Nb4Pd8TlInGa2 in No. 69
functional: r²SCAN+SOC
remark: doubtful: it includes the strain energy of another functional's geometry
alloy formation enthalpy from the Pmmm parent compounds Nb2Pd4InGa and Nb2Pd4TlGa: 1.154 meV/atom